Computed values

InGaAs2, recoiling As atom, CuAu-ordered zinc blende structure, bonded to 2 Ga and 2 In, 144-atom cell at 0 K, kicked along [-1 0.89 0.53], 12° from pointing at a bonded neighbour, on a line that passes 0.5 Å from the Ga atom 2.4 Å ahead, one trajectory after a recoil of 10.9 eV by r²SCAN molecular dynamics => minimum Ga–In distance reached in the cell 2.56 Å, d_min(In–In) reached in the cell 3.44 Å